{"compound": "Fe8Al2Si", "space_group": "C2/m", "method": "r2SCAN meta-GGA", "largest atomic moment [μB]": 2.68, "magnetisation [T]": 1.74, "size of the spin polarisation at Fermi level [%]": 37, "lead of parallel spins over the best other order [meV per magnetic atom]": 43}
{"compound": "CdZnGe2P4", "space_group": "I-4", "method": "r2SCAN+rVV10", "energy of formation [eV/atom]": -0.21}
{"compound": "Sc2GeS", "space_group": "R-3m", "method": "r2SCAN meta-GGA", "phonon-limited resistivity at 300 K along the best direction in r2SCAN, with any correction for spin-orbit coupling [μΩ cm]": 24.34}
{"compound": "antiperovskite manganese copper nitride", "method": "r2SCAN meta-GGA", "bulk modulus [GPa]": 132}
{"compound": "tetragonal Zr₃SiO₈", "space_group": "I4̄2m", "method": "DFT-LDA", "remark": "without LO-TO splitting", "top optical phonon [cm-1]": 842}
{"compound": "cubic PbNi₆Y₁₂", "space_group": "Im3̄", "method": "r2SCAN meta-GGA", "remark": "the magnetic order is undecided", "net moment [μB/atom]": 0.09}
{"compound": "Ba2In2Se5", "space_group": "Pbca", "method": "r2SCAN meta-GGA", "computed band gap [eV]": 1.93}
{"compound": "Sr2CuTeO6", "space_group": "I4/m", "system": "element: Cu", "method": "PBEsol+U+V (U and V by linear response)", "largest moment of an atom by PBEsol+U+V [μB]": 0.75}
{"compound": "hexagonal GaV₄C₃", "space_group": "P6₃/mmc", "method": "phonons alone in r2SCAN, at 300 K", "mean free path of electrons at 300 K in r2SCAN, with any correction for spin-orbit coupling [nm]": 6.9, "phonon-limited resistivity at 300 K [μΩ cm]": 33.36}
{"compound": "Tb5AsSe5", "space_group": "C2/m", "system": "(20-1) surface", "method": "r2SCAN+rVV10", "surface energy [J/m2]": 0.77}
{"compound": "MgTeO4", "space_group": "P2/c", "method": "HSE06 hybrid DFT", "remark": "without LO-TO splitting", "top optical phonon [cm-1]": 838}
{"compound": "Cd4OS3", "space_group": "Pmn21", "system": "(230) surface", "method": "r2SCAN meta-GGA", "surface energy [J/m2]": 0.48}
{"compound": "hexagonal Ir₆LaB₄", "space_group": "P6/mmm", "method": "r2SCAN meta-GGA", "share of the positive part of the expansion at 300 K that modes with a negative Grüneisen parameter cancel, by r2SCAN [%]": 0.00, "mean linear thermal expansion at 300 K in the full quasi-harmonic approximation by r2SCAN [10⁻⁶/K]": 6.3}
{"compound": "orthorhombic Ti₂Ba₃O₇", "space_group": "Fmm2", "method": "harmonic phonons in HSE06 (as a correction to r2SCAN's)", "mean phonon frequency by HSE06 [cm⁻¹]": 299, "zero-point energy by HSE06 [meV per atom]": 55.6, "lowest phonon among the waves that double the cell (negative if imaginary) by HSE06 [cm⁻¹]": 37, "top of the phonon spectrum by HSE06 [cm⁻¹]": 778, "root-mean-square displacement of Ti along one axis at 0 K by HSE06 [Å]": 0.0388, "mean force constant of Ti by HSE06 [N/m]": 333}
{"compound": "Mn2Ge3O8", "space_group": "C2/m", "system": "temperature: 300", "method": "HSE06 hybrid DFT", "share of the heat-carrying phonons' scattering that is by four-phonon collisions at 300 K by the Boltzmann equation in HSE06 [%]": 5.0, "free path beyond which half of the heat is carried at 300 K by the Boltzmann equation in HSE06 [nm]": 47.5}
{"compound": "orthorhombic germanium(II) selenide", "space_group": "Cmcm", "method": "r2SCAN+rVV10", "density [g/cm³]": 5.54, "energy above competing phases [meV/atom]": 79, "cohesive energy [eV/atom]": 3.54, "measured": "GeSe (Pnma): density = 5.6 g/cm³, cohesive energy = 642 kJ/mol (heats of formation)"}
{"compound": "monoclinic thorium(IV) tungstate", "space_group": "C2/c", "system": "temperature: 300", "method": "Boltzmann equation in PBEsol", "mean lattice thermal conductivity at 300 K by the Boltzmann equation in PBEsol [W/(m K)]": 0.899, "lattice thermal conductivity in its worst direction at 300 K by the Boltzmann equation in PBEsol [W/(m K)]": 0.77, "ratio of the best direction's lattice thermal conductivity to the worst's at 300 K by the Boltzmann equation in PBEsol": 1.40, "mean width of the phonons, as a share of their frequency, at 300 K by the Boltzmann equation in PBEsol [%]": 7.14, "share of the lattice thermal conductivity that is tunnelling between modes at 300 K by the Boltzmann equation in PBEsol [%]": 40.78}
{"compound": "Sc6SbSe4", "space_group": "C2/m", "method": "r2SCAN meta-GGA", "energy of formation [eV/atom]": -1.47}
{"compound": "Na2ZnGeO4", "space_group": "Pc", "method": "HISS", "computed band gap by HISS [eV]": 5.54, "computed excess of the least direct gap over the band gap by HISS [eV]": 0.02}
{"compound": "tetragonal AlCu₂BSe₄", "space_group": "I4̄", "method": "HSE06 hybrid DFT", "energy of formation [eV/atom]": -0.51}
{"compound": "tetragonal Hg₅TeSe₄", "space_group": "I4̄", "method": "r2SCAN meta-GGA", "net moment [μB/atom]": 0.00}
{"compound": "tetragonal RhU₂C₂", "space_group": "I4/mmm", "method": "PBEsol, quasi-harmonic to first order", "mean linear thermal expansion at 300 K by PBEsol [10⁻⁶/K]": 6.7, "mean linear thermal expansion from 300 to 1000 K by PBEsol [10⁻⁶/K]": 7.7, "mean Grüneisen parameter at 300 K by PBEsol": 1.44, "thermal pressure coefficient at 300 K by PBEsol [MPa/K]": 3.66}
{"compound": "orthorhombic HfScNaO₄", "space_group": "Pmc2₁", "method": "HSE06 hybrid DFT", "computed band gap [eV]": 5.83}
{"compound": "BaCu2O2", "space_group": "I41/amd", "method": "r2SCAN+U", "strength of the strongest infrared line [km/mol per formula unit]": 536, "strength per volume of all the infrared lines [km/mol per Å³]": 21.61, "share of the strongest infrared line in the strength of all [%]": 30, "highest vibration at Γ, without the longitudinal shift [cm⁻¹]": 593}